The band of the rock of CH3 bonded to N (the 3rd highest in wavenumber of 3 such; 2 modes per cell) at the reacting site before the step O-H* + O-SiMe2(NMe2)* → (O)2SiMe2* + HNMe2 (earlier: SiMe2(NMe2)2 binds at O-H and loses NMe2 as HNMe2) on hydroxylated α-Al2O3(0001) with a bridging OH density of 15.3 nm⁻² (computational cell 1.4 nm² in area) was studied in DFT-PBEsol (remark: not checked against measurements), where its infrared intensity (per cell, field normal to the surface) equals 0.0 km/mol. The band of the bend of CH bonded to two C and two Mo (mixed with the C-C stretch of CH bonded to two C and two Mo; C-C stretch of CH bonded to two C and Mo; the 2nd highest in wavenumber of 7 such; one mode per cell) at the reacting site before the step C5H5* → C5H4* + H* (earlier: Cp is adsorbed alone) on bare molybdenum (110) substrate (computational cell 1.1 nm² in area) was studied in r2SCAN+rVV10 (remark: not checked against measurements), where its infrared intensity (per cell, field normal to the surface) equals 0.0 km/mol. The band of the bend of OH bonded to Ga and In (mixed with the antisymmetric deformation of SiH3 bonded to O; umbrella of SiH3 bonded to O; the higher in wavenumber of 2 such; one mode per cell) at the reacting site after the step O-H* + SiH3(NiPr2) → O-SiH3* + HNiPr2 on OH-terminated amorphous InGaZnO4 (6.9 OH nm⁻²) (computational cell 1.2 nm² in area) was studied in rev-vdW-DF2 (remark: not checked against measurements; one small patch, and a learned potential made the glass; the product may have lower forms), where its infrared intensity (per cell, field normal to the surface) equals 21 km/mol. The band of the bend of OH bonded to two Zr (the 2nd highest in wavenumber of 4 such; one mode per cell) at the reacting site after the step O-H* + MoO2Cl2 → O-MoO2Cl* + HCl on hydroxylated monoclinic ZrO2(001) slab carrying 7.5 bridging OH groups per square nanometer (computational cell 1.1 nm² in area) was studied in DFT-PBEsol (remark: not checked against measurements; the product may have lower forms; rough, from few k-points), where its infrared intensity (per cell, summed over both in-plane directions) equals 140 km/mol. The band of the antisymmetric deformation of CH3 bonded to C (4 modes per cell) at the reacting site after the step Ru(dmbd)(CO)3 → Ru(dmbd)(CO)2* + CO (dmbd = 2,3-dimethylbutadiene) on (0001) face of beta-Si3N4 carrying 6.0 NH2 sites and 6.0 NH sites per nm² (computational cell 1.5 nm² in area) was studied in r2SCAN+rVV10 (remark: not checked against measurements; the product may have lower forms), where its infrared intensity (per cell, field normal to the surface) equals 7.8 km/mol. The band of the antisymmetric N-H stretch of NH2 bonded to two Hf (one mode per cell) at the reacting site before the step N-H* + SiMe3(NMe2) → N-SiMe3* + HNMe2 on aminated monoclinic HfO2(001), with 3.8 bridging NH2 and 3.8 bridging OH per nm² (1.1 nm² cell) was studied in rev-vdW-DF2 (remark: not checked against measurements), where its infrared intensity (per cell, field normal to the surface) equals 1.2 km/mol. The band of the symmetric C-H stretch of CH3 bonded to Si (3 modes per cell) at the reacting site before the step O-SiMe3* + AlMe2(OiPr) → O-AlMe(OiPr)* + SiMe4 (earlier: SiMe3(NMe2) binds at O-H and loses NMe2 as HNMe2) on α-cristobalite SiO2(101) with a single-silanol density of 4.9 nm⁻² (computational cell 1.6 nm² in area) was studied in rev-vdW-DF2 (remark: not checked against measurements), where its infrared intensity (per cell, field normal to the surface) equals 2.5 km/mol. The band of the wag of CH2 bonded to C and Ir (mixed with the rock of CH3 bonded to C; 2 modes per cell) at the reacting site after the step ZnEt* → Zn* + Et* (earlier: ZnEt2 dissociates at its bond to Et) on bare iridium (111) substrate (computational cell 1.0 nm² in area) was studied in DFT-PBEsol (remark: not checked against measurements; the product may have lower forms), where its infrared intensity (per cell, field normal to the surface) equals 1.6 km/mol. Within DFT-PBEsol, the band of the antisymmetric C-H stretch of CH3 bonded to C (12 modes per cell) at the reacting site after the step Si-H* + Mo(NtBu)2(NMe2)2 → Si-Mo(NtBu)2(NMe2)* + HNMe2 on H-terminated Si(100)-(2×1) (one H per dimer atom) (computational cell 1.2 nm² in area) (remark: not checked against measurements; the product may have lower forms; rough, from few k-points) is found to have an infrared intensity (per cell, summed over both in-plane directions) of 230 km/mol. The band of the symmetric N-C stretch of CH3 bonded to N (one mode per cell) at the reacting site after the step SiMe3* → SiMe2* + Me* (earlier: SiMe3(NMe2) dissociates at its bond to NMe2) on bare ruthenium (0001) substrate (computational cell 1.0 nm² in area) was studied in DFT-PBEsol (remark: not checked against measurements; the product may have lower forms), where its infrared intensity (per cell, field normal to the surface) equals 3.3 km/mol. The band of the bend of SiH bonded to two Ge and Si (2 modes per cell) at the reacting site after the step Si2H6(g) → Si2H5* + H* (at the two atoms of one dimer (bare Si and bare Si)) on 2×1 reconstruction of clean Si0.5Ge0.5(001) (computational cell 2.5 nm² in area) was studied in DFT-PBEsol (remark: not checked against measurements; the product may have lower forms; rough, from few k-points), where its infrared intensity (per cell, summed over both in-plane directions) equals 720 km/mol. The band of the symmetric P-H stretch of PH2 bonded to Si (one mode per cell) at the reacting site after the step PH3(g) → PH2* + H* (at the two atoms of one dimer (bare Si and bare Si)) on 2×1 reconstruction of clean Si0.25Ge0.75(001) (computational cell 2.5 nm² in area) was studied in r2SCAN+rVV10 (remark: not checked against measurements; the product may have lower forms), where its infrared intensity (per cell, field normal to the surface) equals 0.7 km/mol.